DFT results

When Ni₅Li (space group #65) is calculated with MACE-MPA-0 (machine-learned potential), the cell volume per atom is 11.0 A^3/atom.